{"compound": "Ba2TiRuO6", "space_group": "P4/mmm", "system": "point defect Bi_Ti, 1 out of 4", "method": "SevenNet-0 (machine-learned potential)", "substitution energy [eV]": 7.02}
{"compound": "simple cubic germanium", "system": "point defect Si_Ge, 1 out of 32", "method": "SevenNet-l3i5 (machine-learned potential)", "substitution energy [eV]": 0.36}
{"compound": "GeBi2Sb2Te7", "space_group": "P3m1", "system": "point defect Hf_Sb (site 1 of 2), 1 out of 6", "method": "AM05", "remark": "doubtful: it includes the strain energy of another functional's geometry", "substitution energy [eV]": -0.87}
{"compound": "AuCuSnBi", "space_group": "P3m1", "system": "Sb substituting for Sn, 1 in 9", "method": "DFT (PBE)", "substitution energy [eV]": 0.14}
{"compound": "ordered HfS0.5Se1.5", "space_group": "Pm", "system": "point defect Te_Se (site 1 of 3), 1 out of 12", "method": "PET-OMat-S+D3(BJ) (machine-learned potential)", "substitution energy [eV]": 0.85}
{"compound": "ordered Si0.75Ge0.25O2", "space_group": "R-3", "system": "point defect Al_Si, 1 out of 6", "method": "AM05", "remark": "doubtful: it includes the strain energy of another functional's geometry", "substitution energy [eV]": 0.48}
{"compound": "ordered Sc0.5Al0.5N", "space_group": "R-3m", "system": "point defect C_N, 1 out of 14", "method": "DFT (r2SCAN)", "remark": "doubtful: it includes the strain energy of another functional's geometry", "substitution energy [eV]": 4.34}
{"compound": "Ca3AsCl3", "space_group": "Pm-3m", "system": "point defect S_Cl, 1 out of 12", "method": "DFT (PBEsol)", "substitution energy [eV]": 2.11}
{"compound": "Al5PAs2Sb2", "space_group": "P1", "system": "point defect Ge_As (site 1 of 2), 1 out of 6", "method": "DFT (LDA)", "remark": "doubtful: it includes the strain energy of another functional's geometry", "substitution energy [eV]": 1.56}
{"compound": "GeBi2S2Te2", "system": "point defect Cl_S (6-fold site) in a sheet, 1 out of 8", "method": "SevenNet-l3i5 (machine-learned potential)", "substitution energy [eV]": -0.34}
{"compound": "Na2CaOF2", "space_group": "P4/mmm", "system": "point defect Cd_Na, 1 out of 8", "method": "DFT (PBEsol)", "remark": "doubtful: it includes the strain energy of another functional's geometry", "substitution energy [eV]": 2.42}
{"compound": "SnGe5Si2", "space_group": "P3m1", "system": "P substituting for Si (site 2 of 2), 1 in 8", "method": "PET-OMAD-S (machine-learned potential)", "substitution energy [eV]": 0.33}
{"compound": "ordered CuSe0.5Te0.5", "space_group": "Pmm2", "system": "point defect In_Cu (8-fold site), 1 out of 16", "method": "MACE-MPA-0 (machine-learned potential)", "remark": "doubtful: it includes the strain energy of another functional's geometry", "substitution energy [eV]": -0.52}
{"compound": "SnMoSe4", "space_group": "P-6m2", "system": "point defect In_Sn, 1 out of 4", "method": "rev-vdW-DF2", "substitution energy [eV]": -0.21}
{"compound": "AlBN2", "space_group": "Pmc21", "system": "point defect Si_B, 1 out of 16", "method": "PBE+D4", "remark": "doubtful: it includes the strain energy of another functional's geometry", "substitution energy [eV]": 1.49}
{"compound": "vacancy-ordered double perovskite rubidium hexabromostannate", "space_group": "Fm-3m", "system": "point defect Ba_Rb, 1 out of 8", "method": "PET-MAD-S 1.6 (machine-learned potential)", "substitution energy [eV]": -2.31}
{"compound": "β-Sb2Te3", "space_group": "C2/m", "system": "Sn substituting for Sb (site 2 of 2), 1 in 12", "method": "PET-OMAD-S (machine-learned potential)", "remark": "doubtful", "substitution energy [eV]": -0.31}
{"compound": "In6Al2N7As", "space_group": "Cm", "system": "point defect Pb_In (site 5 of 6), 1 out of 12", "method": "DFT (LDA)", "remark": "doubtful: it includes the strain energy of another functional's geometry", "substitution energy [eV]": 2.04}
{"compound": "delta-AuSn", "space_group": "P63/mmc", "system": "Cd substituting for Sn, 1 in 16", "method": "DFT (PBE)", "substitution energy [eV]": 0.11}
{"compound": "W2Mo2S7Te", "space_group": "P3m1", "system": "Cl substituting for S (site 5 of 7), 1 in 21", "method": "DFT (PBEsol)", "remark": "doubtful: it includes the strain energy of another functional's geometry", "substitution energy [eV]": 1.54}
{"compound": "ordered Cd0.5Hg0.5S", "space_group": "P-4m2", "system": "point defect Zn_Cd, 1 out of 8", "method": "DFT (LDA)", "substitution energy [eV]": -0.37}
{"compound": "TiMoS2Te2", "space_group": "P-6m2", "system": "point defect P_S, 1 out of 8", "method": "SevenNet-0 (machine-learned potential)", "remark": "doubtful: it includes the strain energy of another functional's geometry", "substitution energy [eV]": 0.82}
{"compound": "Ta5AuS", "space_group": "F-43m", "system": "point defect Te_S, 1 out of 4", "method": "DFT (PBE)", "substitution energy [eV]": 3.04}
{"compound": "ordered Ga0.5Al0.5", "space_group": "Aem2", "system": "point defect In_Ga, 1 out of 16", "method": "MACE-MPA-0 (machine-learned potential)", "substitution energy [eV]": 0.34}
{"compound": "WNbS2Se2", "space_group": "P3m1", "system": "point defect P_Se (next to 3 Nb), 1 out of 8", "method": "DFT (LDA)", "remark": "doubtful: it includes the strain energy of another functional's geometry", "substitution energy [eV]": 1.55}
{"compound": "ordered W0.25Mo0.75C", "space_group": "P-6m2", "system": "point defect O_C (next to 6 Mo), 1 out of 12", "method": "DFT (PBE)", "remark": "doubtful: it includes the strain energy of another functional's geometry", "substitution energy [eV]": -1.99}
{"compound": "Ta4CN", "space_group": "P-3m1", "system": "point defect Nb_Ta (next to 3 C), 1 out of 16", "method": "DFT (r2SCAN)", "remark": "doubtful: it includes the strain energy of another functional's geometry", "substitution energy [eV]": 0.09}
{"compound": "SnSiO4", "space_group": "P21", "system": "P substituting for O (site 1 of 4), 1 in 16", "method": "MACE-MPA-0 (machine-learned potential)", "substitution energy [eV]": 4.94}
{"compound": "GaAlNAs", "space_group": "P3m1", "system": "point defect Be_Al, -1% biaxial strain in the (0001) plane (indexed on the ordered cell), 1 in 9", "method": "revTPSS", "remark": "doubtful: it includes the strain energy of another functional's geometry", "substitution energy [eV]": -0.26}
{"compound": "In3Ga2AlSb6", "space_group": "P3m1", "system": "point defect Sn_In (site 3 of 3), 1 out of 9", "method": "DFT (r2SCAN)", "remark": "doubtful", "substitution energy [eV]": 0.85}
{"compound": "Si3C2Ge", "space_group": "Pmm2", "system": "In substituting for Si (site 2 of 4), 1 in 12", "method": "AM05", "remark": "doubtful: it includes the strain energy of another functional's geometry", "substitution energy [eV]": 0.23}
{"compound": "NbWSe2Te2", "space_group": "P3m1", "system": "I substituting for Te (site 1 of 4), 1 in 12", "method": "PBE+D3(BJ)", "substitution energy [eV]": 0.48}